Crystal  System  Theory  Remark  Result
interstitial O in amorphous In-Ga oxide (In:Ga = 2:1)  at a site where it rests at charge 0 as a peroxide ion, with O bonded to Ga at 2.07 Å, In at 2.31 Å, In at 2.55 Å, and O bonded to In at 2.14 Å, In at 2.19 Å  r²SCAN  a learned potential made the glass; not checked against measurements, and a related check on crystals missed; a single hole may be bound too weakly; one site in one model  (0/-) CTL below the CBM 0.21 eV; (-/2-) CTL below the CBM 0.89 eV; (0/-) CTL above the VBM 1.24 eV; (-/2-) CTL above the VBM 0.56 eV
O-site F dopant in amorphous InGaZnO (In/Ga/Zn = 2/3/1)  O site originally coordinated by two Ga (1.88, 2.02 Å), one Zn (2.12 Å) and one In (2.22 Å)  HSE06  a learned potential made the glass; not checked against measurements; one site in one model  (+/-) CTL below the CBM -0.83 eV
a-In$_{2}$O$_{3}$ with interstitial H  model 4 (180 atoms/cell)  HISS  a learned potential made the glass; not checked against measurements  E$_{c}$ − E(+1/-1) between the ground-state sites of the two charge states (q = -1: hydride only) -0.76 eV; (+1/-1) charge transition level below the conduction band minimum, between the most stable site of each charge state -0.54 eV
substitutional chlorine impurity (Cl_O) in an amorphous oxide of In and Zn in the atomic ratio 1:1  original O-site coordination: 1 Zn + 2 In at 1.95, 2.05 and 2.11 Å, respectively  HSE06 (relaxed in HSE06)  a learned potential made the glass; not checked against measurements; one site in one model; includes a lasting rearrangement of the glass  (+/-) CTL below the CBM -1.08 eV
F on O's site in amorphous In-Ga-Zn oxide (In:Ga:Zn = 3:1:2)  at an O site originally bonded to Ga at 1.90 Å, In at 2.04 Å, In at 2.20 Å  HSE06 (relaxed in HSE06)  a learned potential made the glass; not checked against measurements; one site in one model  (+/-) CTL below the CBM -0.90 eV
substitutional N at the O site in amorphous InGaZnO$_{4}$ quenched at 270 K/ps  oxygen site, nearest neighbors in the defect-free cell: Ga 1.84 Å, Zn 2.05 Å, In 2.14 Å, Zn 2.18 Å  DD-PBE0  a learned potential made the glass; not checked against measurements, and a related check on crystals missed; a single hole may be bound too weakly; one site in one model  (+/0) CTL below the CBM 1.80 eV; (0/-) CTL below the CBM 1.56 eV; (+/0) CTL above the VBM 1.54 eV; (0/-) CTL above the VBM 1.79 eV
self-trapped holes (a peroxide at charge +2) in amorphous In-Ga-Zn oxide (In:Ga:Zn = 3:2:1)  on atoms within a few Å of an O site at the top of the valence band, originally bonded to Zn at 1.90 Å, Ga at 1.90 Å, Zn at 1.97 Å, In at 2.18 Å  r²SCAN  a learned potential made the glass; not checked against measurements, and a related check on crystals missed; one site in one model; the holes would rather be in the valence band  (2+/0) CTL below the CBM 1.36 eV; (2+/0) CTL above the VBM -0.07 eV
interstitial O in amorphous In-Ga oxide (In:Ga = 3:1)  at a site where it rests at charge 0 as a peroxide ion, with O bonded to In at 2.11 Å, In at 2.13 Å, and O bonded to In at 2.12 Å, Ga at 2.14 Å  DD-PBE0  a learned potential made the glass; not checked against measurements, and a related check on crystals missed; one site in one model; includes a lasting rearrangement of the glass  (0/2-) CTL below the CBM 0.97 eV; (0/2-) CTL above the VBM 2.02 eV
interstitial H in amorphous In-Ga oxide (In:Ga = 1:2)  180-atom sample no. 5  HSE06  a learned potential made the glass; not checked against measurements; the RPA puts such levels lower in energy  E$_{c}$ − E(+1/-1) between the ground-state sites of the two charge states (q = -1: hydride only) -0.67 eV; (+1/-1) charge transition level below the conduction band minimum, between the most stable site of each charge state -0.43 eV
amorphous indium gallium oxide (In:Ga = 1:5 in atomic ratio) with interstitial hydrogen  model 1 (180 atoms/cell)  HISS  a learned potential made the glass; not checked against measurements  E$_{c}$ − E(+1/-1) between the ground-state sites of the two charge states (q = -1: hydride only) -0.12 eV; (+1/-1) charge transition level below the conduction band minimum, between the most stable site of each charge state -0.07 eV
O-site F dopant in amorphous InGaZnO (In/Ga/Zn = 2/1/2)  original O-site coordination: 1 Zn + 2 In at 1.97, 2.04 and 2.09 Å, respectively  DD-PBE0  a learned potential made the glass; not checked against measurements; one site in one model  (+/-) CTL below the CBM -1.12 eV
amorphous indium zinc oxide (In:Zn = 5:1 in atomic ratio) with interstitial oxygen  where at net charge 0 the defect is a peroxide dumbbell, its two O ends bound to In at 2.12/2.19 Å and 2.18/2.42 Å respectively  HSE06  a learned potential made the glass; not checked against measurements, and a related check on crystals missed; a single hole may be bound too weakly; one site in one model  (0/-) CTL below the CBM -0.30 eV; (-/2-) CTL below the CBM 0.75 eV; (0/-) CTL above the VBM 2.28 eV; (-/2-) CTL above the VBM 1.23 eV